Computed values

1. LiCu2 (P6/mmm): rSCAN (remark: doubtful) mean Fermi speed 9.691 10⁵ m/s
2. silver gallium oxide (P4/mmm, #123): PBE+D3(BJ) mean Fermi speed 1.985 10⁵ m/s, isotropic shear modulus μ (Hill approximation) 23.90 GPa, Young's modulus (Voigt–Reuss–Hill average) 66.90 GPa, elastic constant C11 267.3 GPa, elastic constant C12 164.6 GPa, elastic constant C13 51.74 GPa
3. L12 LuAl3 (Pm-3m, #221): GGA-PBE mean Fermi speed 7.047 10⁵ m/s, isotropic shear modulus μ (Hill approximation) 63.38 GPa, Young's modulus (Voigt–Reuss–Hill average) 150.3 GPa, elastic constant C11 161.5 GPa, elastic constant C12 38.83 GPa, elastic constant C44 64.78 GPa
4. Al2Ir (P4/mmm, #123): GGA-PBE (remark: doubtful) mean Fermi speed 8.354 10⁵ m/s
5. As (Pm-3m): GGA-PBEsol (remark: doubtful) mean Fermi speed 16.05 10⁵ m/s
6. NiAgPt2 (R-3m, #166): WC mean Fermi speed 3.345 10⁵ m/s, spin polarisation near the Fermi level -60.02 %, largest on-site spin moment 0.797 μ_B
7. alpha-Ti (P63/mmc): rev-vdW-DF2 (remark: doubtful) mean Fermi speed 2.600 10⁵ m/s
8. NiAg (R-3m, #166), +1.5% uniaxial strain along [0001], other dimensions held: MS2 mean Fermi speed 3.202 10⁵ m/s